Al5As4GaSb2 in #8; GGA-PBE (remark: doubtful); hole mass (harmonic mean over directions) 0.176 m_e
Mg2N3P5Si4Zn2 in #1; GGA-PBE; hole mass (harmonic mean over directions) 0.787 m_e; energy of mixing from MgZnSi2N4 and MgZnSi2P4 in the P21 structure 106.6 meV/atom
PdPt3SiSn3Ti4 in #160; rSCAN; hole mass (harmonic mean over directions) 0.742 m_e; energy of mixing from Ti4PdPt3Sn4 and Ti4PdPt3Si4 in the P-43m structure 15.54 meV/atom
HfO9SnSr3Zr in #38; PW91 (remark: doubtful); hole mass (harmonic mean over directions) 1.229 m_e
Cs2SiCl5F in I4mm; r²SCAN (remark: doubtful); hole mass (harmonic mean over directions) 2.112 m_e
AlInGa2P3As in Pm; GGA-PBE; hole mass (harmonic mean over directions) 0.172 m_e; energy of mixing from In2Ga2P3As and Al2Ga2P3As in the Amm2 structure 11.49 meV/atom
Bi2Se3Te3Y2 in #8; r²SCAN+rVV10; hole mass (harmonic mean over directions) 0.345 m_e
Mg3Zn2O5 in C2/m; LDA (remark: doubtful); hole mass (harmonic mean over directions) 1.440 m_e
AsCo4Sb3Ti4 in #215; GGA-PBEsol (remark: doubtful); hole mass (harmonic mean over directions) 0.747 m_e
ordered Na0.75Li0.25H in #221; PBEsol+D3(BJ); hole mass (harmonic mean over directions) 0.935 m_e; shear modulus (Hill average) 26.83 GPa; Young's modulus (Hill average) 61.76 GPa; highest zone-centre vibration of the computed cell 961.8 cm⁻¹
MoS6Se2W3 in #8; LDA; hole mass (harmonic mean over directions) 0.677 m_e
Br3CdClMn, freestanding sheet; WC (remark: doubtful); hole mass (harmonic mean over directions) 1.086 m_e